formula, system, method, electronic density of states near the Fermi level (within about 0.4 eV) [states/eV per atom]
Heusler TiCu2Al, "point defect Pt_Cu, 1 in 16", DFT (PBEsol), 0.442